Calculated properties

We ran MACE-MPA-0 (machine-learned potential) on L12 Pt3Zn in Pm-3m and found that its energy of formation is -0.33 eV/atom.

When monoclinic Ga2In4P3As3 in Cm (sheared by +5.4% between the [001] and [010] axes) is calculated with HSE06+D3(BJ), the computed band gap is 0.91 eV.

When tetragonal HfSe2 in P42/mnm is calculated with PET-OMat-S+D3(BJ) (machine-learned potential), the lowest optical phonon at the zone centre (negative if imaginary) is -28.79 cm⁻¹.

When cubic SbIn in Pm-3m (in the RhIn lattice) is calculated with MACE-MPA-0 (machine-learned potential), the bulk modulus is 392 GPa. In the lab, unstrained SbIn (zincblende, F-43m) shows a bulk modulus of 47 GPa.

We ran PBE+D3(BJ) on HfSnS4 in P-3m1 and found that its density is 5.344 g/cm³, its mean distance to the nearest neighbour is 2.558 Å, its lattice constant a is 3.631 Å, its lattice constant c is 11.58 Å and its mean distance from the Hf site to its 6 nearest neighbours is 2.543 Å.

We ran DFT (r2SCAN) on a nanosheet of GaInS2 (biaxial in-plane strain ε = -1.5%) and found that its computed band gap is 2.69 eV.

When Pt2InP in Pmn21 (+2% uniaxial strain along [001]) is calculated with DFT (PBEsol), the longest distance from P to its first shell of neighbours is 2.660 Å and the mean transverse strain is -0.808 %.

We ran MACE-MPA-0 (machine-learned potential) on La2BiAlO6 in P4/mmm (remark: without LO-TO splitting) and found that its top optical phonon is 761 cm-1.

When monoclinic Pd8GeSi7 in Cm is calculated with SevenNet-0 (machine-learned potential) (remark: doubtful: it relaxed to a cell whose proportions differ from the given one's by over 8%), the lowest optical phonon at the zone centre (negative if imaginary) is 49.46 cm⁻¹.

We ran MACE-MPA-0 (machine-learned potential) on hexagonal Ta5P6 in P63/mcm (+2.25% isotropic strain within the (10-10) plane) and found that its volume is 16.7 Å³/atom.

When BaSrMn2O6 in P-6m2 (+2.4% uniaxial strain along [1-100]) is calculated with LDA+U (remark: not the ground state), the net moment is 0.60 μB/atom.

We ran HSE06@PBE on tetragonal SnPbCa2O6 in I4/m (under an applied pressure of 6 GPa) and found that its computed smallest direct gap is 2.623 eV.

When tetragonal HgNa2O2 in I4/mmm (sheared by +3.6% between the [100] and [001] axes) is calculated with GW (G0W0 from PBEsol), the computed band gap is 3.45 eV.

We ran SevenNet-l3i5 (machine-learned potential) on tetragonal Cu2NBr in P-4m2 and found that its bulk modulus is 87 GPa.

We ran DFT (r2SCAN) on Zr3Al in Pm-3m (remark: doubtful: it includes the strain energy of another functional's geometry) and found that its energy of formation is -0.32 eV/atom.

We ran DFT (PBE) on tetragonal Os2ZrMgC4 in P4mm and found that its lattice constant a is 3.669 Å, its lattice constant c is 7.295 Å, its density is 9.198 g/cm³, its mean distance to the nearest neighbour is 1.776 Å, its shortest distance from Mg to its first shell of neighbours is 2.127 Å and its longest distance from Mg to its first shell of neighbours is 2.127 Å.